When La2Ir4As3P [P-4m2] is calculated with r²SCAN, the density of electronic states at εF is 0.40 per eV per atom.
When tetragonal YScAu4 [P4/mmm, No. 123] is calculated with r²SCAN, the rigidity modulus is 46.4 GPa, the E is 123 GPa, the Poisson coefficient is 0.33, the ρ is 13 g/cm³, the bulk modulus is 118 GPa and the universal elastic anisotropy index is 0.83.
When SrCa4La [P4/mmm] is calculated with r²SCAN, the ε1 at 633 nm is -8.5 and the imaginary relative permittivity (2nk) at 633 nm is 7.2.
We ran r²SCAN on tetragonal CuCdF4 [I4/mcm, No. 140] and found that its rigidity modulus is 36.7 GPa, its E is 98.5 GPa, its Poisson coefficient is 0.34, its ρ is 5.73 g/cm³, its bulk modulus is 103 GPa and its universal elastic anisotropy index is 0.19.
When C16H14Cu2I2S2 [P-1] is calculated with r2SCAN+rVV10, the mean Cu Bader volume is 14.7 Å3, the mean C Bader volume is 11.3 Å3, the mean H Bader volume is 6.5 Å3, the mean S Bader volume is 21.5 Å3 and the mean I Bader volume is 43.4 Å3.
We ran r2SCAN+rVV10 on monoclinic K3Ce2PrS6 [C2/m, No. 12] and found that its electron effective mass perpendicular to the ab plane is 0.90 m_0, its electron effective mass along a is 1.1 m_0 and its me*[010] is 1.1 m_0.
We ran r2SCAN+U on monoclinic CsMoP2O7 [P21/c, No. 14] and found that its E_form is -2.5 eV atom⁻¹.
We ran r²SCAN on BaSn3O4 [P-62c] and found that its bandgap (r2SCAN, SOC not included) is 2.18 eV.